Simulation summary

| Crystal | Symmetry | System | Functional | Defect formation energy [eV] |
|---|---|---|---|---|
| CsScCl3 | P63/mmc | neutral Cl vacancy, 30-atom cell, from the pure elements | PET-OMAD-S (machine-learned potential) | 4.36 |
| MoSi3C4 | P3m1 | neutral C vacancy (site 3 of 4), 32-atom cell, from the pure elements | PET-MAD-S 1.6 (machine-learned potential) | 0.75 |
| NiPd2RuGe2 | No. 115 | V_Ni^{0} defect, 24-atom supercell, referenced to the pure elements | DFT (PBEsol) | 0.12 |
| Co3IrSi4 | No. 146 | Co_Ir^{0} defect, 32-atom supercell, referenced to the pure elements | DFT (PBE) | -0.07 |